First-principles data

Within r2SCAN meta-GGA, EuCuTeF (P4/nmm, #129) is found to have a calculated smallest direct gap of 0.88 eV.
CsMgIrF6 (Imma, #74) was studied in HSE06 hybrid DFT, where its calculated smallest direct gap equals 3.79 eV.
Within DFT (PBE), KMgH3 (Pm-3m) is found to have a calculated smallest direct gap of 4.50 eV.
tin monoxide (SnO) (Cmce, #64) was studied in HSE06 hybrid DFT, where its calculated smallest direct gap equals 2.40 eV. Experiment gives SnO (P4/nmm) a smallest direct gap of 2.27 eV.